First-principles data

Calculations on alpha-BaZrP2O8 in No. 12 with HSE06 yield a m_e* of 1.41 m₀.
Calculations on MgSnH6 in R-3 with HSE06 yield a C33 of 63.92 GPa, a C44 of 30.92 GPa, a polycrystalline longitudinal sound velocity of 4.177 km/s, a v_t (polycrystal) of 2.882 km/s and a θ_D^el of 420.8 K.
Calculations on potassium scandium thallium bromide (K2ScTlBr6) in No. 146 (at the lattice parameters of K2ScTlCl6) with r2SCAN yield a calculated energy gap of 3.20 eV.
Calculations on iron rhodium silicide (Fe3RhSi4) in No. 146 with MN15-L yield a net magnetization of 0.51 μ_B/atom.
With HSE06, we obtain for the Fe-Cu-In compound FeCu12In3 in No. 123 (+4.5% uniaxial strain parallel to [100]) a net magnetization of 0.19 μ_B/atom.
With r2SCAN, we obtain for InAl3N2As2 in No. 35 (remark: doubtful: it relaxed to a cell whose proportions differ from the given one's by over 8%) an enthalpy of formation of -0.57 eV atom⁻¹.
With r²SCANh, we obtain for potassium gallium bromide (KGaBr6) in No. 1 (-2% uniaxial strain parallel to [001]) a calculated energy gap of 3.16 eV.
With HSE06+D3, we obtain for C6H10INPbS2 in No. 2 (remark: doubtful) a m_e* of 1.90 m₀.
With PBEsol+DMFT, we obtain for titanium telluride (TiTe3) in No. 123 a maximum dynamically screened moment of a d shell in the paramagnetic state of 1.888 μ_B, an instantaneous d-shell moment (maximum over sites) of 2.139 μ_B and a quasiparticle mass renormalization of 5.178.
Calculations on La6C2BiSb in No. 225 with LAK (remark: doubtful: it includes the strain energy of another functional's geometry) yield an enthalpy of formation of -0.62 eV atom⁻¹.
Calculations on Al4NP2As in Pm (on the lattice of Ga4NP2As) with PBEsol yield a VRH shear modulus G of 47.83 GPa, a VRH Young's modulus of 121.9 GPa, a Voigt-Reuss-Hill Poisson ratio ν_VRH of 0.275, a polycrystalline longitudinal sound velocity of 7.215 km/s, a v_t (polycrystal) of 4.022 km/s and a θ_D^el of 507.2 K.
With LDA+U, we obtain for KBiHf2O6 in R3 a calculated minimum direct band gap of 3.337 eV.
Calculations on Hf2TiPd2Ni2P4 in No. 6 (external pressure of 8 GPa) with vdW-DF-C09 yield a N(E) within ~0.4 eV of E_F of 0.316 states/eV per atom.
With AM05, we obtain for Ca2SnO4 in Pbam (+3% biaxial strain in the (001) plane) a calculated minimum direct band gap of 2.852 eV. Measurements on unstrained Ca2SnO4 (Pbam) find a band gap of 5.05 eV.
Calculations on the Hf-Co compound HfCo7 in No. 187 with HSE06 (remark: doubtful: it relaxed to a cell whose proportions differ from the given one's by over 8%) yield an average volume per atom of 12.9 Å³ per atom.
With r²SCAN+D4, we obtain for strontium calcium oxide (Sr5CaO6) in No. 12 (-3% isotropic strain within the (010) plane) a calculated minimum direct band gap of 3.750 eV.